[r2SCAN meta-GGA] YScAl₂N₄ (Pmm2), Pmm2 chemical order, 62% hetero-pairs (remark: doubtful: it includes the strain energy of another functional's geometry): energy measured from that of the Pmm2 ordering with an unlike-pair fraction of 46% = 102.0 meV per atom